SrCu2Sn2 (space group C2/m), r2SCAN structure, axes b < c < a; r²SCAN; ρ·λ (constant-MFP model, with ρ taken as 3/Tr σ): 15.7 ×10⁻¹⁶ Ω m²
L12 ScGa3 (space group Pm-3m); HSE (remark: not checked against measurements); product of bulk resistivity and electron mean free path, ρ₀λ, for constant mean free path: 9.30 ×10⁻¹⁶ Ω m²
LiRhIn2 (space group #225); LAK (remark: not checked against measurements); product of bulk resistivity and electron mean free path, ρ₀λ, for constant mean free path: 9.50 ×10⁻¹⁶ Ω m²
Hf2Ge (space group #140), r2SCAN structure; r2SCAN+SOC; resistivity–mean free path product for transport along a, constant-λ approximation: 30.4 ×10⁻¹⁶ Ω m²; ρ₀λ product along c (constant mean free path approximation): 11.1 ×10⁻¹⁶ Ω m²; ρ·λ (constant-MFP model, with ρ taken as 3/Tr σ): 19.2 ×10⁻¹⁶ Ω m²
SrNi12B6 (space group #166), r2SCAN structure; r2SCAN+SOC; resistivity–mean free path product for transport along a, constant-λ approximation: 14.5 ×10⁻¹⁶ Ω m²; ρ₀λ product along c (constant mean free path approximation): 14.4 ×10⁻¹⁶ Ω m²; ρ·λ (constant-MFP model, with ρ taken as 3/Tr σ): 14.5 ×10⁻¹⁶ Ω m²
Li2RhIn (space group F-43m), r2SCAN structure; r2SCAN+SOC; product of bulk resistivity and electron mean free path, ρ₀λ, for constant mean free path: 10.7 ×10⁻¹⁶ Ω m²
Ga (space group #63), r2SCAN structure, axes a < c < b; r2SCAN+SOC (remark: the lattice has imaginary phonons at 295 K in one or more functionals); resistivity–mean free path product for transport along a, constant-λ approximation: 8.36 ×10⁻¹⁶ Ω m²; ρ₀λ product along b (constant mean free path approximation): 8.20 ×10⁻¹⁶ Ω m²; ρ₀λ product along c (constant mean free path approximation): 5.65 ×10⁻¹⁶ Ω m²; ρ·λ (constant-MFP model, with ρ taken as 3/Tr σ): 7.17 ×10⁻¹⁶ Ω m²
CaAg (space group #63); LAK (remark: not checked against measurements); resistivity–mean free path product for transport along a, constant-λ approximation: 16.4 ×10⁻¹⁶ Ω m²; ρ₀λ product along b (constant mean free path approximation): 14.8 ×10⁻¹⁶ Ω m²; ρ₀λ product along c (constant mean free path approximation): 10.1 ×10⁻¹⁶ Ω m²; orientation-averaged ρ₀λ figure of merit in the constant-mean-free-path approximation: 13.2 ×10⁻¹⁶ Ω m²
CaHg3 (space group #194), r2SCAN structure; GGA-PBEsol; resistivity–mean free path product for transport along a, constant-λ approximation: 13.2 ×10⁻¹⁶ Ω m²; ρ₀λ product along c (constant mean free path approximation): 11.4 ×10⁻¹⁶ Ω m²; ρ·λ (constant-MFP model, with ρ taken as 3/Tr σ): 12.5 ×10⁻¹⁶ Ω m²
YIrSi3 (space group #107), r2SCAN structure; LAK; resistivity–mean free path product for transport along a, constant-λ approximation: 21.3 ×10⁻¹⁶ Ω m²; ρ₀λ product along c (constant mean free path approximation): 18.2 ×10⁻¹⁶ Ω m²; ρ·λ (constant-MFP model, with ρ taken as 3/Tr σ): 20.1 ×10⁻¹⁶ Ω m²
ScRuSi (space group Pnma); TASK (remark: not checked against measurements); resistivity–mean free path product for transport along a, constant-λ approximation: 24.6 ×10⁻¹⁶ Ω m²; ρ₀λ product along b (constant mean free path approximation): 9.77 ×10⁻¹⁶ Ω m²; ρ₀λ product along c (constant mean free path approximation): 13.1 ×10⁻¹⁶ Ω m²; orientation-averaged ρ₀λ figure of merit in the constant-mean-free-path approximation: 13.7 ×10⁻¹⁶ Ω m²
BaAu2 (space group P6/mmm), r2SCAN structure; HSE; resistivity–mean free path product for transport along a, constant-λ approximation: 20.1 ×10⁻¹⁶ Ω m²; ρ₀λ product along c (constant mean free path approximation): 36.6 ×10⁻¹⁶ Ω m²; ρ·λ (constant-MFP model, with ρ taken as 3/Tr σ): 23.7 ×10⁻¹⁶ Ω m²
β-ZrSi; RPBE (remark: not checked against measurements); resistivity–mean free path product for transport along a, constant-λ approximation: 26.8 ×10⁻¹⁶ Ω m²; ρ₀λ product along b (constant mean free path approximation): 24.1 ×10⁻¹⁶ Ω m²; ρ₀λ product along c (constant mean free path approximation): 21.3 ×10⁻¹⁶ Ω m²; orientation-averaged ρ₀λ figure of merit in the constant-mean-free-path approximation: 23.8 ×10⁻¹⁶ Ω m²
L10 PtCd; r2SCAN+SOC (remark: not checked against measurements); resistivity–mean free path product for transport along a, constant-λ approximation: 13.1 ×10⁻¹⁶ Ω m²; ρ₀λ product along c (constant mean free path approximation): 9.66 ×10⁻¹⁶ Ω m²; orientation-averaged ρ₀λ figure of merit in the constant-mean-free-path approximation: 11.7 ×10⁻¹⁶ Ω m²
BaOs4Sb12 (space group Im-3), r2SCAN structure; GGA-PBEsol; product of bulk resistivity and electron mean free path, ρ₀λ, for constant mean free path: 33.0 ×10⁻¹⁶ Ω m²
KNb4O6 (space group #123), r2SCAN structure; r²SCAN; resistivity–mean free path product for transport along a, constant-λ approximation: 20.1 ×10⁻¹⁶ Ω m²; ρ₀λ product along c (constant mean free path approximation): 19.6 ×10⁻¹⁶ Ω m²; ρ·λ (constant-MFP model, with ρ taken as 3/Tr σ): 20.0 ×10⁻¹⁶ Ω m²
Sr3Hg2 (space group P4/mbm), r2SCAN structure; r²SCAN (remark: a lower, magnetic state may exist); resistivity–mean free path product for transport along a, constant-λ approximation: 27.5 ×10⁻¹⁶ Ω m²; ρ₀λ product along c (constant mean free path approximation): 18.0 ×10⁻¹⁶ Ω m²; ρ·λ (constant-MFP model, with ρ taken as 3/Tr σ): 23.4 ×10⁻¹⁶ Ω m²
Y3Ge5 (space group #43), r2SCAN structure, axes a < c < b; GGA-PBEsol; resistivity–mean free path product for transport along a, constant-λ approximation: 29.5 ×10⁻¹⁶ Ω m²; ρ₀λ product along b (constant mean free path approximation): 18.4 ×10⁻¹⁶ Ω m²; ρ₀λ product along c (constant mean free path approximation): 55.3 ×10⁻¹⁶ Ω m²; ρ·λ (constant-MFP model, with ρ taken as 3/Tr σ): 28.2 ×10⁻¹⁶ Ω m²
Zr2Al3 (space group #43), r2SCAN structure, axes c < a < b; HSE; resistivity–mean free path product for transport along a, constant-λ approximation: 22.4 ×10⁻¹⁶ Ω m²; ρ₀λ product along b (constant mean free path approximation): 29.0 ×10⁻¹⁶ Ω m²; ρ₀λ product along c (constant mean free path approximation): 14.2 ×10⁻¹⁶ Ω m²; ρ·λ (constant-MFP model, with ρ taken as 3/Tr σ): 20.1 ×10⁻¹⁶ Ω m²
AgMo6Se8 (space group R-3), r2SCAN structure; r2SCAN+SOC; resistivity–mean free path product for transport along a, constant-λ approximation: 42.3 ×10⁻¹⁶ Ω m²; ρ₀λ product along c (constant mean free path approximation): 38.3 ×10⁻¹⁶ Ω m²; ρ·λ (constant-MFP model, with ρ taken as 3/Tr σ): 40.9 ×10⁻¹⁶ Ω m²
purple plague (AuAl2) (space group #225); GGA-PBEsol (remark: not checked against measurements); product of bulk resistivity and electron mean free path, ρ₀λ, for constant mean free path: 10.1 ×10⁻¹⁶ Ω m²
Mg3Ir (space group #194), r2SCAN structure; r2SCAN+SOC; resistivity–mean free path product for transport along a, constant-λ approximation: 16.9 ×10⁻¹⁶ Ω m²; ρ₀λ product along c (constant mean free path approximation): 15.9 ×10⁻¹⁶ Ω m²; ρ·λ (constant-MFP model, with ρ taken as 3/Tr σ): 16.6 ×10⁻¹⁶ Ω m²
CsCl-type AuZn, r2SCAN structure; r²SCAN (remark: the lattice has imaginary phonons at 295 K in one or more functionals); product of bulk resistivity and electron mean free path, ρ₀λ, for constant mean free path: 8.27 ×10⁻¹⁶ Ω m²
1T-TiSe2 (space group #164), r2SCAN structure; LAK (remark: without dispersion, so weakly bound layers or chains may lie too far apart; it has a gap, or nearly one, in some functional, so may be no metal; the lattice has imaginary phonons at 295 K in one or more functionals); resistivity–mean free path product for transport along a, constant-λ approximation: 98.0 ×10⁻¹⁶ Ω m²; ρ₀λ product along c (constant mean free path approximation): 638 ×10⁻¹⁶ Ω m²; ρ·λ (constant-MFP model, with ρ taken as 3/Tr σ): 137 ×10⁻¹⁶ Ω m²